Computed values

Task: estimate the r2SCAN result for a Be-on-Ga substitution in zinc-blende gallium phosphide (F-43m, cubic) (charge -1, Td symmetry, local vibrational mode: the highest of 3, 3-fold degenerate).
Answer: kinetic energy distribution (KED) fraction for the Be atom in the defect 0.82, maximum kinetic energy distribution (KED) fraction among the 4 phosphorus atoms 2.22 Å from the defect's beryllium 0.04, squared amplitude of the normalized mass-weighted eigenvector on a P atom 2.22 Å from the defect Be, 2nd largest of 4 such values 0.04, mode KE fraction on one P at 2.22 Å from defect Be (3rd highest of 4 values) 0.04 and 4th largest fractional contribution to the mode kinetic energy among the 4 P neighbours 2.22 Å away from the Be of the defect 0.04

Task: estimate the DD-PBE0 on HSE06 geometries result for an Al-site vacancy neighboring an interstitial H atom in theta-alumina (charge 0, spin 1, on the Al site with 4 O at a mean 1.77 Å, about C1 symmetry, nucleus: Al with 6 O at 1.81 to 1.97 Å, part of the defect, 3.53 Å from the atom with the most spin) (remark: the isotropic part lacks core polarization).
Answer: ²⁷Al isotropic hyperfine coupling constant -14.0 MHz and ²⁷Al dipolar hyperfine coupling b (A∥ = a_iso + 2b) 0.43 MHz

Q: What does r²SCAN with semicore states give for an O atom (bonded to 2 In and 2 Ga at 1.84 to 2.50 Å) in amorphous In-Ga-Zn oxide (In:Ga:Zn = 4:1:1) (defect-free, quenched sample 6) (remark: such values missed their lab check; a learned potential made the glass; the sign means little, as η is near 1)?
A: The ¹⁷O quadrupolar coupling constant C_Q is 3.60 MHz.

Task: estimate the r2SCAN result for the 9 O atoms (those within 4 Å of the defect) at an O vacancy (charge +2; the missing O was bonded to 2 Ga and 2 Zn; nearest metals Ga at 1.9 Å, Zn at 2.4 Å, Ga at 2.4 Å, Zn at 2.5 Å and Zn at 3.6 Å) in amorphous phase of In-Ga-Zn-O with 2:1:3 cation stoichiometry (remark: not checked against measurements; a learned potential made the glass; includes a lasting rearrangement of the glass; without the cell's charged background, about 0.2 eV higher per unit of positive charge).
Answer: average initial-state O 1s BE shift vs. the same atoms in the defect-free cell 0.19 eV

Q: What does a mean-field microkinetic model on optB88-vdW//rev-vdW-DF2 (worse than guessing on published processes) give for thermal ALD cycle W(C6H6)2/purge/HI/purge/H2/purge for W growth on W(110) (doses: 10 Pa for 2 s then 100 Pa for 10 s then 100 Pa for 10 s, with 5 s purges) (remark: this model missed its lab check; the model has no sink for the precursor's carbon, so any that stays limits growth; no growth of W, with solid WC favoured; that may be false, as this functional puts deposition too far uphill)?
A: The net growth per cycle (GPC) of W at 200 °C is 0.00 atoms/nm², the net growth per cycle (GPC) of W at 300 °C is 0.00 atoms/nm² and the net growth per cycle (GPC) of W at 400 °C is 0.00 atoms/nm².

Task: estimate the r²SCAN+rVV10 result for α-In2Se3-like monolayer In2O3 (lowest form kept from a search in a 1×1 cell, on the polar form's lattice, space group P-3m1) (remark: not checked against measurements; the polar form has no barrier to reversal; only roughly relaxed, and may have returned to the polar or another known form).
Answer: ΔE_tot w.r.t. the polar polymorph -364.00 meV per 5-atom cell, magnitude of the vacuum-level difference across it 0.01 V and out-of-plane distance Δz between the two surface atomic planes 4.38 Å

Task: estimate the r²SCAN+rVV10 result for a single Ge adatom on Si(100)-(2×1), with one Cl on each dimer atom (remark: a lower site may have been missed; the adatom is metastable, as it's lower once it enters or rearranges the surface).
Answer: shortest adatom–Si bond length at the global-minimum site 2.51 Å, adatom height at the lowest-energy site, relative to the outermost atom of the clean surface -2.00 Å, Bader charge at the most stable site 0.10 e and absolute Hirshfeld spin moment of the adatom at its most stable site 0.00 Bohr magnetons

Q: What does r²SCAN+rVV10 give for the reaction Ta(NtBu)(NEt2)3 → Ta(NtBu)(NEt2)2* + NEt2* (dissociative adsorption) on bare TiN(100) (1.16 nm² cell) (remark: crowded by its periodic images)?
A: The Bader charge of reacting Ti (TS) is 1.89 e, the Bader charge of reacting Ta (TS) is 2.23 e and the Bader charge of reacting N (TS) is -1.20 e.

Q: What does RPBE//r²SCAN+rVV10 give for the reconstructed clean β-Ga2O3(010) surface after replacement of 7.3 O atoms per nm² with 2 F each (1.37 nm^2 surface supercell) (remark: a rebuilt layer, which a real surface needn't reach)?
A: The surface-modification-induced change in vacuum level relative to the electrostatic potential at the slab center is 0.72 eV.

Q: What does PBEsol on r²SCAN geometries give for Ir on Nb's site in Nb2N (P-31m) (rich limits set by the pure elements or spontaneous vacancies, ignoring other compounds) (remark: not checked against measurements)?
A: The solution energy of Ir under Nb-rich conditions, relative to bulk Ir is 2.73 eV and the solution energy of Ir under N-rich conditions, relative to bulk Ir is 1.12 eV.

Q: What does rev-vdW-DF2 give for the band of the O-H stretch of weakly hydrogen-bonded OH bonded to Si (the lower in wavenumber of 2 such; one mode per cell) at the reacting site before the step O-H* + HfCp(NMe2)3 → O-Hf(NMe2)3* + CpH on (101) surface of α-cristobalite SiO2 with 4.9 Q³ silanols/nm² (supercell cross-section 1.6 nm²) (remark: not checked against measurements)?
A: The IR intensity per cell with the field normal to the surface is 17 km/mol.

Task: estimate the HSE06 on r²SCAN geometries result for an extra Rh atom in amorphous ZrSiO4 (mean over cells' lowest sites) (remark: not checked against measurements; a learned potential made the glass).
Answer: trap level Et − Ev (3+/2+) 1.91 eV, trap level Et − Ev (2+/+) 2.50 eV, trap level Et − Ev (+/0) 3.70 eV and trap level Et − Ev (0/-) 4.11 eV

Q: What does PBEsol on HSE06 geometries give for Ge on C's site next to Mg on C's site in C (Fd-3m) (charge -1, spin 1/2, about Cs symmetry, nucleus: Ge with 4 C at 1.86 to 2.01 Å and 1 Mg at 2.25 Å, part of the defect, 2.01 Å from the atom with the most spin) (remark: the isotropic part lacks core polarization)?
A: The ⁷³Ge isotropic HF parameter a is -11.1 MHz and the b(⁷³Ge) (hyperfine tensor with A∥ = a + 2b) is -1.20 MHz.

Q: What does rev-vdW-DF2//r²SCAN+rVV10 give for the ligand transfer F* + SiI4 → I* + SiFI3, which hands I to a top Hf atom (originally bonded to 6 F) on (100) HfF4 surface (1.52 nm^2 surface supercell) (remark: not checked against measurements)?
A: The reactant adsorption energy before reaction (negative means binding) is -0.49 eV, the reaction energy from the separated reactants to the adsorbed products, before desorption is -0.33 eV and the reaction energy from the separated reactants to the separated products, in the surface's lowest form found is -0.08 eV.

Q: What does B2GP-PLYP-D3(BJ)//ωB97X-D3(BJ) give for the gas-phase dissociative ionization e⁻ + Zr(NMe2)3(SMe) → Zr(NMe2)3 + SMe⁺ (rearranged) + 2 e⁻ (remark: not checked against measurements)?
A: The Eth (thermochemical, 0 K) is 11.86 eV.

Q: What does HSE06 on r²SCAN geometries give for an O atom (bonded to 1 Ga and 3 Zn; 3.69 Å from the defect) at an O vacancy (charge +2; the missing O was bonded to 4 Zn; nearest metals Zn at 2.4 Å, Zn at 2.5 Å, Zn at 2.7 Å, Zn at 2.8 Å and Zn at 3.2 Å) in amorphous Ga-Zn-O with Ga:Zn = 1:2 (remark: such values missed their lab check; a learned potential made the glass)?
A: The ¹⁷O quadrupolar coupling constant C_Q is 2.73 MHz.